DFT results

Crystal & Space group & Case & Theory & Result \\
\hline
O$_5$TaV & I4mm, No. 107 & same cell size and shape as TaNbO$_5$ & PBEsol & minimum optical phonon frequency ω$_{min}$ at the Γ point (imaginary modes negative) -660.4 cm⁻¹ \\
SrCaF4 & R-3m & +3% biaxial strain in the (0001) plane & PBE+SOC & calculated min. direct gap 7.035 eV \\